First-principles data

amorphous In-Ga-Zn-O (In:Ga:Zn = 10:1:1), O atom (bonded to 2 In and 1 Zn; 3.95 Å from the defect) at an O vacancy (charge 0; the missing O was bonded to 4 In; nearest metals In at 1.8 Å, In at 2.0 Å, In at 2.4 Å, In at 2.7 Å and In at 3.9 Å)
functional: LAK on r²SCAN geometries
remark: such values missed their lab check; a learned potential made the glass
electric quadrupole coupling constant C_Q of the O-17 nucleus: 2.64 MHz

Pca2_1 Hf₀.₅Zr₀.₅O₂ (001) slab in vacuum (7 cation layers), polar axis c, Hf and Zr in alternate planes, bare, faces named by its polarization as cut
functional: r²SCAN+rVV10
remark: not checked against measurements; the film left that phase as it relaxed, and what it became depends on the search
slab energy in excess of the bulk crystal divided by the total area of both surfaces: 1.785 J/m²
electron potential energy in vacuum outside the positive polar surface minus that outside the negative one: 0.07 eV

amorphous In-Ga-Zn oxide (In:Ga:Zn = 2:3:1), Ga atom (neighbours O at 1.84, 1.87 and 1.98 Å; nearest metal Zn at 2.62 Å; 2.44 Å from the defect) with the most spin in its sphere at an O vacancy holding one H (charge 0; as H on metal; the missing O was bonded to 3 In; nearest metals In at 2.0 Å, In at 2.1 Å, Ga at 2.4 Å, In at 2.6 Å and Ga at 3.1 Å)
functional: r2SCAN
remark: a learned potential made the glass; it may ionize in a larger cell; this form is never the stable one in HSE06
s-projected atomic spin population (PAW sphere): 0.140 electrons
np↑ − np↓ within the atomic PAW sphere: 0.116 electrons
spin-up minus spin-down d occupation in the atom's PAW sphere: 0.005 electrons

monoclinic ZrO₂, As_O defect, on the O site with 3 Zr neighbours at a mean 2.09 Å, net spin 0 μB at charge +3 and 1 μB at charge +2, in a metastable form at charge +3
functional: DD-r²SCAN + one-dimensional multiphonon theory with HSE06 coupling
remark: it has rearranged away from the named sites; one charge is never the lowest (negative U); other routes probably dominate; such values missed their lab check badly, and real capture can be far faster
electron-capture cross section of the +3 charge state at 300 K, direct multiphonon process: 3e-20 cm²